With r2SCAN+rVV10, we obtain for the reaction N-H* + P(NMe2)3 → N-P(NMe2)2* + HNMe2 (first ligand exchange) on β-Si₃N₄(0001) (NH₂: 6.0/nm², NH: 6.0/nm²) (A_cell = 1.50 nm²) (remark: not checked against measurements) an adsorption energy prior to reaction (negative values indicate binding) of -0.67 eV, an E_rxn (non-interacting reactants to non-interacting products) of -0.49 eV, a reaction energy from isolated reactants to adsorbed products (before desorption) of -0.92 eV and an E_des of the gas-phase product of 0.43 eV.

Calculations on the etch step (*O)3SiF + HCl(g) → (*O)2SiClF + *OH (HCl breaking the Si-O back bond; once the site has reacted with 1 HF) on bare α-quartz SiO2(0001), closed by siloxane bridges (1.44 nm² cell) with r2SCAN+rVV10 (remark: not checked against measurements) yield a pre-reaction adsorption energy (negative = favorable) of -0.24 eV, a reaction energy from separated reactants to product of 0.77 eV and a ΔE_rxn (separated reactants → product, best site found) of 0.16 eV.

With HSE06-D3(BJ)//r2SCAN+rVV10, we obtain for the reaction SiH3CH3(g) + H* → SiH2CH3* + H2(g) (exchange with a surface group; the two bonds swap partners) at a surface Ge atom on H/Ge(001)-(2×1) (in-plane supercell area 2.56 nm²) (remark: not checked against measurements) an adsorption energy prior to reaction, negative for binding of -0.37 eV, a reaction energy with both reactants and products at infinite separation of -0.45 eV, a reaction energy from separated reactants to adsorbed products, before desorption of -0.50 eV and a desorption energy of the gas-phase product of 0.05 eV.

With HSE06-D3(BJ)//r2SCAN+rVV10 with a CCSD(T) cluster correction, we obtain for the etch step (*Si)(*SiH)2SiI + I(g) → (*SiH)2SiI2 + *Si• (I• breaking the Si-Si back bond) on Si(110), with one H on each top Si atom (1.25 nm² cell) (remark: not checked against measurements; without the halogen atom's spin-orbit coupling) a pre-reaction adsorption energy, negative for a bound state of -0.37 eV and a reaction energy from the separated reactants to the product of -0.26 eV.